Relaxed structures from a DFT study of AlCpCl adsorbed on Al-terminated Ni2Al3(10-11)

They can include metastable forms and reference structures, such as a clean host or a free molecule. Learned potentials proposed many of the starting structures, and made any amorphous part.

A slab (Al61C5ClH5Ni30), relaxed in rev-vdW-DF2 with the first 50 atoms held:
102
Lattice="11.7163 0 0 -5.5533 10.3166 0 0 0 27.5" pbc="T T F"
Al 5.361 1.13 6
Al 1.908 3.193 6
Al -1.546 5.256 6
Al 6.716 7.32 6
Al 3.262 9.383 6
Al 2.685 0.572 6.108
Al 8.154 1.882 6.054
Al -0.769 2.635 6.108
Al 4.7 3.946 6.054
Al 7.493 4.698 6.108
Al 1.246 6.009 6.054
Al 4.039 6.762 6.108
Al -2.208 8.072 6.054
Al 0.585 8.825 6.108
Al 6.055 10.136 6.054
Ni 9.837 0.777 7.418
Ni 6.383 2.841 7.418
Ni 2.929 4.904 7.418
Ni -0.524 6.967 7.418
Ni -3.978 9.031 7.418
Ni 7.162 0.221 7.528
Ni 3.708 2.284 7.528
Ni 0.254 4.348 7.528
Ni -3.2 6.411 7.528
Ni 5.063 8.474 7.528
Al 2.598 0.427 8.839
Al -0.856 2.49 8.839
Al 7.407 4.553 8.839
Al 3.953 6.617 8.839
Al 0.499 8.68 8.839
Al 5.391 1.179 8.892
Al 8.184 1.932 8.946
Al 1.937 3.243 8.892
Al 4.73 3.995 8.946
Al -1.517 5.306 8.892
Al 1.276 6.059 8.946
Al 6.746 7.369 8.892
Al -2.178 8.122 8.946
Al 3.292 9.433 8.892
Al 6.085 10.185 8.946
Ni 7.074 0.074 10.257
Ni 3.62 2.138 10.257
Ni 0.166 4.201 10.257
Ni -3.287 6.264 10.257
Ni 4.975 8.328 10.257
Ni 0.945 1.582 10.366
Ni 9.207 3.645 10.366
Ni 5.753 5.708 10.366
Ni 2.299 7.771 10.366
Ni -1.155 9.835 10.366
Al -2.243 7.99 11.633
Al 6.006 10.056 11.634
Al 2.608 0.432 11.697
Al 8.083 1.787 11.672
Al -0.829 2.522 11.703
Al 4.659 3.86 11.653
Al 7.396 4.563 11.698
Al -1.502 5.36 11.732
Al 1.183 5.906 11.697
Al 3.955 6.622 11.698
Al 5.398 1.215 11.834
Al 1.98 3.285 11.755
Al 6.775 7.405 11.777
Al 0.53 8.743 11.771
Al 3.336 9.472 11.752
Ni 9.117 3.494 13.134
Ni 9.882 0.897 13.224
Ni 0.847 1.394 13.177
Ni 5.626 5.541 13.225
Ni -0.471 7.011 13.206
Ni 2.176 7.612 13.155
Ni -1.256 9.64 13.224
Ni 6.452 2.918 13.297
Ni 2.977 5.008 13.282
Ni -3.941 9.126 13.274
Al 2.748 0.679 14.428
Al 1.853 3.228 14.431
Al 4.525 3.645 14.414
Al 7.572 4.819 14.422
Al -1.456 5.198 14.406
Al -2.392 7.727 14.362
Al 3.093 9.482 14.408
Al 5.818 9.853 14.392
Al -0.726 2.662 14.47
Al 4.041 6.911 14.456
Al 6.673 7.329 14.483
Al 5.408 1.069 14.609
Al 8.155 1.855 14.58
Al 1.197 5.893 14.679
Al 0.448 8.628 14.701
Al 7.04 0.167 16.447
C 1.252 6.625 16.6
C 0.594 8.029 16.706
Cl 8.351 2.091 16.948
H 3.414 6.092 17.117
C 2.641 6.869 17.083
H -0.443 7.996 17.076
H 0.741 5.857 17.216
C 2.796 8.107 17.625
C 1.526 8.884 17.619
H 3.724 8.475 18.071
H 1.153 9.073 18.642

A slab (Al61C5ClH5Ni30), relaxed in rev-vdW-DF2 with the first 50 atoms held:
102
Lattice="11.7163 0 0 -5.5533 10.3166 0 0 0 27.5" pbc="T T F"
Al 5.361 1.13 6
Al 1.908 3.193 6
Al -1.546 5.256 6
Al 6.716 7.32 6
Al 3.262 9.383 6
Al 2.685 0.572 6.108
Al 8.154 1.882 6.054
Al -0.769 2.635 6.108
Al 4.7 3.946 6.054
Al 7.493 4.698 6.108
Al 1.246 6.009 6.054
Al 4.039 6.762 6.108
Al -2.208 8.072 6.054
Al 0.585 8.825 6.108
Al 6.055 10.136 6.054
Ni 9.837 0.777 7.418
Ni 6.383 2.841 7.418
Ni 2.929 4.904 7.418
Ni -0.524 6.967 7.418
Ni -3.978 9.031 7.418
Ni 7.162 0.221 7.528
Ni 3.708 2.284 7.528
Ni 0.254 4.348 7.528
Ni -3.2 6.411 7.528
Ni 5.063 8.474 7.528
Al 2.598 0.427 8.839
Al -0.856 2.49 8.839
Al 7.407 4.553 8.839
Al 3.953 6.617 8.839
Al 0.499 8.68 8.839
Al 5.391 1.179 8.892
Al 8.184 1.932 8.946
Al 1.937 3.243 8.892
Al 4.73 3.995 8.946
Al -1.517 5.306 8.892
Al 1.276 6.059 8.946
Al 6.746 7.369 8.892
Al -2.178 8.122 8.946
Al 3.292 9.433 8.892
Al 6.085 10.185 8.946
Ni 7.074 0.074 10.257
Ni 3.62 2.138 10.257
Ni 0.166 4.201 10.257
Ni -3.287 6.264 10.257
Ni 4.975 8.328 10.257
Ni 0.945 1.582 10.366
Ni 9.207 3.645 10.366
Ni 5.753 5.708 10.366
Ni 2.299 7.771 10.366
Ni -1.155 9.835 10.366
Al 4.669 3.861 11.64
Al 1.193 5.923 11.647
Al -2.262 7.995 11.637
Al 5.992 10.055 11.649
Al 2.61 0.448 11.711
Al 8.093 1.79 11.673
Al -0.836 2.527 11.739
Al 1.984 3.288 11.744
Al 7.421 4.566 11.714
Al 3.968 6.639 11.707
Al 0.515 8.711 11.722
Al 3.321 9.473 11.748
Al 5.41 1.226 11.76
Al -1.503 5.356 11.762
Al 6.769 7.41 11.775
Ni 9.845 0.872 13.237
Ni 0.843 1.41 13.172
Ni 9.112 3.447 13.219
Ni 5.643 5.53 13.205
Ni 2.183 7.582 13.192
Ni -1.271 9.639 13.2
Ni 6.455 2.911 13.288
Ni 2.998 4.992 13.252
Ni -0.476 7.049 13.262
Ni -3.946 9.125 13.284
Al 5.398 1.08 14.444
Al 1.894 3.191 14.425
Al 4.54 3.644 14.404
Al 7.552 4.794 14.45
Al 1.097 5.737 14.433
Al -2.396 7.762 14.401
Al 3.213 9.398 14.423
Al 5.874 9.93 14.442
Al 2.739 0.662 14.453
Al -1.521 5.211 14.456
Al 4.065 6.843 14.465
Al 6.667 7.332 14.483
Al 0.613 8.866 14.491
Al 8.043 1.716 14.617
Al -0.731 2.614 14.584
Cl 8.15 1.967 16.968
Al 10.624 1.956 17.018
H 2.01 1.871 17.731
H -4.858 9.838 17.655
C 0.343 0.439 18.122
C 1.042 1.668 18.185
C 10.79 0.612 18.753
C 0.214 2.616 18.832
H 4.47 10.168 18.877
H 0.451 3.663 19.003
C -1.004 1.968 19.202
H 9.877 2.418 19.732

A slab (Al61C5ClH5Ni30), relaxed in rev-vdW-DF2 with the first 50 atoms held:
102
Lattice="11.7163 0 0 -5.5533 10.3166 0 0 0 27.5" pbc="T T F"
Al 5.361 1.13 6
Al 1.908 3.193 6
Al -1.546 5.256 6
Al 6.716 7.32 6
Al 3.262 9.383 6
Al 2.685 0.572 6.108
Al 8.154 1.882 6.054
Al -0.769 2.635 6.108
Al 4.7 3.946 6.054
Al 7.493 4.698 6.108
Al 1.246 6.009 6.054
Al 4.039 6.762 6.108
Al -2.208 8.072 6.054
Al 0.585 8.825 6.108
Al 6.055 10.136 6.054
Ni 9.837 0.777 7.418
Ni 6.383 2.841 7.418
Ni 2.929 4.904 7.418
Ni -0.524 6.967 7.418
Ni -3.978 9.031 7.418
Ni 7.162 0.221 7.528
Ni 3.708 2.284 7.528
Ni 0.254 4.348 7.528
Ni -3.2 6.411 7.528
Ni 5.063 8.474 7.528
Al 2.598 0.427 8.839
Al -0.856 2.49 8.839
Al 7.407 4.553 8.839
Al 3.953 6.617 8.839
Al 0.499 8.68 8.839
Al 5.391 1.179 8.892
Al 8.184 1.932 8.946
Al 1.937 3.243 8.892
Al 4.73 3.995 8.946
Al -1.517 5.306 8.892
Al 1.276 6.059 8.946
Al 6.746 7.369 8.892
Al -2.178 8.122 8.946
Al 3.292 9.433 8.892
Al 6.085 10.185 8.946
Ni 7.074 0.074 10.257
Ni 3.62 2.138 10.257
Ni 0.166 4.201 10.257
Ni -3.287 6.264 10.257
Ni 4.975 8.328 10.257
Ni 0.945 1.582 10.366
Ni 9.207 3.645 10.366
Ni 5.753 5.708 10.366
Ni 2.299 7.771 10.366
Ni -1.155 9.835 10.366
Al 8.108 1.804 11.628
Al -2.25 7.971 11.627
Al 5.998 10.06 11.63
Al 2.603 0.447 11.687
Al 5.424 1.224 11.732
Al 4.62 3.867 11.66
Al 7.416 4.569 11.694
Al 1.205 5.895 11.708
Al 6.779 7.41 11.743
Al 0.509 8.684 11.679
Al 3.306 9.483 11.742
Al -0.817 2.554 11.769
Al 1.957 3.275 11.837
Al -1.498 5.341 11.809
Al 3.971 6.643 11.763
Ni 2.217 7.634 13.148
Ni -1.264 9.668 13.111
Ni 9.864 0.841 13.223
Ni 0.82 1.398 13.198
Ni 6.418 2.913 13.21
Ni 9.119 3.451 13.201
Ni 5.656 5.532 13.159
Ni -0.472 7.055 13.224
Ni -3.918 9.101 13.223
Ni 2.982 4.983 13.347
Al 2.701 0.591 14.423
Al 5.274 1.145 14.405
Al 7.953 1.615 14.393
Al 7.508 4.696 14.432
Al 6.787 7.255 14.42
Al -2.305 7.872 14.41
Al 0.598 8.917 14.411
Al 3.236 9.38 14.438
Al 5.884 9.808 14.381
Al 4.663 3.753 14.532
Al -0.859 2.466 14.646
Al 1.974 3.142 14.602
Al -1.615 5.285 14.566
Al 1.18 6.034 14.612
Al 4.104 6.851 14.624
C -0.689 4.792 16.317
C -0.299 3.286 16.396
C 1.25 3.286 16.516
C 0.634 5.583 16.522
Al 3.328 5.358 16.55
Cl 5.102 3.906 16.936
H 1.628 2.402 17.056
H -1.424 5.033 17.108
H 0.482 6.529 17.071
C 1.612 4.614 17.202
H -0.775 2.812 17.275
H 1.468 4.56 18.3

A slab (Al61C5ClH5Ni30), relaxed in rev-vdW-DF2 with the first 50 atoms held:
102
Lattice="11.7163 0 0 -5.5533 10.3166 0 0 0 27.5" pbc="T T F"
Al 5.361 1.13 6
Al 1.908 3.193 6
Al -1.546 5.256 6
Al 6.716 7.32 6
Al 3.262 9.383 6
Al 2.685 0.572 6.108
Al 8.154 1.882 6.054
Al -0.769 2.635 6.108
Al 4.7 3.946 6.054
Al 7.493 4.698 6.108
Al 1.246 6.009 6.054
Al 4.039 6.762 6.108
Al -2.208 8.072 6.054
Al 0.585 8.825 6.108
Al 6.055 10.136 6.054
Ni 9.837 0.777 7.418
Ni 6.383 2.841 7.418
Ni 2.929 4.904 7.418
Ni -0.524 6.967 7.418
Ni -3.978 9.031 7.418
Ni 7.162 0.221 7.528
Ni 3.708 2.284 7.528
Ni 0.254 4.348 7.528
Ni -3.2 6.411 7.528
Ni 5.063 8.474 7.528
Al 2.598 0.427 8.839
Al -0.856 2.49 8.839
Al 7.407 4.553 8.839
Al 3.953 6.617 8.839
Al 0.499 8.68 8.839
Al 5.391 1.179 8.892
Al 8.184 1.932 8.946
Al 1.937 3.243 8.892
Al 4.73 3.995 8.946
Al -1.517 5.306 8.892
Al 1.276 6.059 8.946
Al 6.746 7.369 8.892
Al -2.178 8.122 8.946
Al 3.292 9.433 8.892
Al 6.085 10.185 8.946
Ni 7.074 0.074 10.257
Ni 3.62 2.138 10.257
Ni 0.166 4.201 10.257
Ni -3.287 6.264 10.257
Ni 4.975 8.328 10.257
Ni 0.945 1.582 10.366
Ni 9.207 3.645 10.366
Ni 5.753 5.708 10.366
Ni 2.299 7.771 10.366
Ni -1.155 9.835 10.366
Al 8.105 1.794 11.647
Al 4.641 3.878 11.64
Al 6.012 10.052 11.636
Al 2.613 0.449 11.714
Al 5.41 1.243 11.743
Al -0.835 2.52 11.723
Al 7.419 4.577 11.706
Al -1.495 5.351 11.749
Al 1.194 5.911 11.673
Al 3.958 6.636 11.714
Al -2.249 7.98 11.65
Al 0.52 8.714 11.738
Al 1.969 3.281 11.76
Al 6.771 7.409 11.774
Al 3.329 9.468 11.762
Ni 0.829 1.387 13.199
Ni 9.095 3.452 13.195
Ni 5.649 5.527 13.205
Ni -0.446 7.019 13.242
Ni 2.173 7.594 13.21
Ni -1.259 9.664 13.178
Ni 9.887 0.859 13.259
Ni 6.429 2.944 13.25
Ni 2.957 5.001 13.286
Ni -3.911 9.104 13.283
Al 5.365 1.119 14.423
Al 7.982 1.616 14.431
Al 1.846 3.203 14.445
Al 4.511 3.663 14.404
Al -1.506 5.217 14.425
Al 4.093 6.858 14.45
Al -2.309 7.812 14.443
Al 5.872 9.826 14.4
Al 2.736 0.661 14.46
Al -0.747 2.675 14.492
Al 7.554 4.762 14.462
Al 6.746 7.285 14.482
Al 3.212 9.382 14.457
Al 1.155 5.836 14.618
Al 0.552 8.846 14.574
Cl 1.353 6.054 16.97
Al 0.333 8.304 17.045
H 4.426 0.728 17.727
H -2.516 8.762 18.062
C -0.764 10.146 18.221
C -1.488 8.938 18.374
H 6.912 0.347 18.689
C 0.547 9.941 18.708
C -0.63 7.976 18.986
H -0.891 6.954 19.249
C 0.642 8.599 19.19
H 1.514 8.137 19.646

A slab (Al61C5ClH5Ni30), relaxed in rev-vdW-DF2 with the first 50 atoms held:
102
Lattice="11.7163 0 0 -5.5533 10.3166 0 0 0 27.5" pbc="T T F"
Al 5.361 1.13 6
Al 1.908 3.193 6
Al -1.546 5.256 6
Al 6.716 7.32 6
Al 3.262 9.383 6
Al 2.685 0.572 6.108
Al 8.154 1.882 6.054
Al -0.769 2.635 6.108
Al 4.7 3.946 6.054
Al 7.493 4.698 6.108
Al 1.246 6.009 6.054
Al 4.039 6.762 6.108
Al -2.208 8.072 6.054
Al 0.585 8.825 6.108
Al 6.055 10.136 6.054
Ni 9.837 0.777 7.418
Ni 6.383 2.841 7.418
Ni 2.929 4.904 7.418
Ni -0.524 6.967 7.418
Ni -3.978 9.031 7.418
Ni 7.162 0.221 7.528
Ni 3.708 2.284 7.528
Ni 0.254 4.348 7.528
Ni -3.2 6.411 7.528
Ni 5.063 8.474 7.528
Al 2.598 0.427 8.839
Al -0.856 2.49 8.839
Al 7.407 4.553 8.839
Al 3.953 6.617 8.839
Al 0.499 8.68 8.839
Al 5.391 1.179 8.892
Al 8.184 1.932 8.946
Al 1.937 3.243 8.892
Al 4.73 3.995 8.946
Al -1.517 5.306 8.892
Al 1.276 6.059 8.946
Al 6.746 7.369 8.892
Al -2.178 8.122 8.946
Al 3.292 9.433 8.892
Al 6.085 10.185 8.946
Ni 7.074 0.074 10.257
Ni 3.62 2.138 10.257
Ni 0.166 4.201 10.257
Ni -3.287 6.264 10.257
Ni 4.975 8.328 10.257
Ni 0.945 1.582 10.366
Ni 9.207 3.645 10.366
Ni 5.753 5.708 10.366
Ni 2.299 7.771 10.366
Ni -1.155 9.835 10.366
Al 8.104 1.79 11.625
Al 4.635 3.869 11.636
Al -2.245 7.978 11.646
Al 6 10.053 11.641
Al 2.603 0.441 11.709
Al -0.832 2.531 11.734
Al 7.412 4.567 11.691
Al 1.193 5.908 11.665
Al 3.969 6.632 11.7
Al 0.503 8.7 11.71
Al 5.41 1.224 11.765
Al 1.96 3.271 11.817
Al -1.499 5.34 11.796
Al 6.776 7.411 11.768
Al 3.312 9.464 11.763
Ni 9.864 0.826 13.232
Ni 0.813 1.409 13.207
Ni 9.091 3.447 13.158
Ni 5.671 5.527 13.176
Ni 2.202 7.612 13.159
Ni -1.28 9.665 13.2
Ni 6.417 2.933 13.255
Ni 2.978 5.008 13.252
Ni -0.445 7.03 13.271
Ni -3.913 9.102 13.279
Al 7.97 1.607 14.391
Al 4.522 3.697 14.409
Al 7.563 4.757 14.439
Al 4.098 6.821 14.45
Al -2.34 7.763 14.421
Al 5.887 9.845 14.409
Al 2.701 0.662 14.466
Al 5.327 1.13 14.464
Al -0.87 2.538 14.549
Al -1.491 5.175 14.529
Al 6.726 7.285 14.47
Al 0.611 8.898 14.465
Al 3.239 9.358 14.477
Al 1.86 3.213 14.575
Al 1.232 5.939 14.577
Al 0.181 4.124 16.395
Cl 1.262 6.137 16.982
H 8.582 1.619 17.112
H -0.528 1.098 17.462
C 9.33 2.329 17.472
C -1.023 2.054 17.628
C 9.075 3.658 17.897
H 8.113 4.166 17.857
C -0.387 3.236 18.179
C -1.444 4.219 18.343
H 0.526 3.211 18.78
H -1.313 5.213 18.766
